At the HISS level, C on Si's site next to Ge on Si's site in α-quartz SiO2 in P3221 (net spin 1 μB at charge +1 and 0 μB at charge 0) (remark: other motions may carry the capture; one vibration describes it poorly; the carrier changes its orbital on the way; from an extrapolated curve; such barriers missed their lab check, and real ones can be far lower) shows a non-radiative electron-capture barrier by Marcus theory, starting from charge state +1 of 1.85 eV. According to ωB97M-V/SMD//B3LYP-D4, the fourth transition state in the aqueous cleavage of the Si-N bond of SiF2-NH in the ring SiF2NH(SiH2NH)3 (a cluster model of silicon nitride) by HF (3 further explicit waters, etchant at 1 mol/L, associative path; at this point: 3 H transfers) has a bond order (Wiberg) of the Si–N linkage to the departing fragment of 0.58, an IAO atomic charge at the Si centre of 1.88 e and a q_IAO(leaving N) of -1.14 e. At the HSE06 ΔSCF on r2SCAN geometries level, a hydroxyl's O at interstitial H (charge +1) in amorphous phase of In-Ga-Zn-O with 4:1:1 cation stoichiometry (remark: a learned potential made the glass; without the cell's charged background, about 0.2 eV higher per unit of positive charge; some sites aren't minima in HSE06; some sites include a lasting rearrangement of the glass) shows a mean O 1s binding energy of the 11 sites bound to 3 In minus that of all O atoms in the defect-free film of 1.67 eV. According to HSE06, substitutional tin (Sn_In) with additional fluorine near the a-HfO2/a-In2O3 heterointerface (a-In2O3 side of interface 1, d = 6.6 Å) (remark: one site in one model; shallow levels aren't counted; the passivant doesn't stay bonded at the defect; includes a wider rearrangement of the stack) has a thermodynamically stable charge state with EF at the valence band maximum of amorphous In2O3 of 2 e and a defect charge state with the Fermi level at the conduction band edge of amorphous In2O3 of 0.00 e. According to PBEsol on r2SCAN+rVV10 geometries, the 8-formula-unit perovskite SrZrO3 cell containing 1 Mg and 1 W in place of Zr atoms (lowest-energy config. found, stress = 0, SG P-1, pseudocubic a ≤ b ≤ c) (remark: not checked against measurements) has a mean Born effective charge Z*aa of Sr of 2.52 e, a site-averaged b-axis Born effective charge of strontium of 2.54 e, a mean strontium Born dynamical charge along c of 2.51 e, a mean Born effective charge Z*aa of Zr of 5.85 e, a site-averaged b-axis Born effective charge of zirconium of 5.84 e and a mean zirconium Born dynamical charge along c of 5.95 e. According to r2SCAN+rVV10, F adsorbed on clean GaAs(110), coverage 5.9 nm⁻² (1.35 nm² surface cell) (remark: a rebuilt layer, which a real surface needn't reach; from a provisional projection) has an ICOHP before modification, averaged over the intact back bonds between As and lifted surface Ga bound to 2 added F of -5.55 eV and an average ICOHP of the intact Ga–As back bonds after modification for a lifted surface Ga atom bonded to 2 added F of -4.80 eV. According to r2SCAN ΔSCF, an In atom (with a share of the trapped electrons; neighbours O at 2.12, 2.14, 2.31 and 2.56 Å; nearest metal In at 2.83 Å; 1.66 Å from the defect) at an O vacancy holding one H (charge -1; as H on metal; the missing O was bonded to 2 In and 2 Zn; nearest metals In at 1.7 Å, In at 2.0 Å, Zn at 2.3 Å, Zn at 2.9 Å and Ga at 3.6 Å) in amorphous In-Ga-Zn oxide (In:Ga:Zn = 5:1:3) (remark: not checked against measurements; a learned potential made the glass; it may ionize in a larger cell; metals trap two of the electrons, and in HSE06 such forms are almost never as stable as charge +1; without the cell's charged background, about 0.2 eV higher per unit of positive charge) has an In 3d chemical shift in binding energy, referenced to the average of all In sites in the defect-free film of -0.14 eV. At the rev-vdW-DF2 on r2SCAN+rVV10 geometries level, one N atom on free-standing bicrystalline graphene with a 21.8° misorientation (pentagon-heptagon tilt boundary) (remark: r2SCAN+rVV10 missed the one such barrier measured; bonds of the sheet break open; partly strain, at r2SCAN+rVV10's lattice constant) shows an ETS for permeation (relative to the free atom) of -1.53 eV, a saddle-point energy for passage through the sheet, referenced to ½ N2 of 3.58 eV and a penetration TS energy referenced to an adatom on the defect-free sheet of -0.75 eV.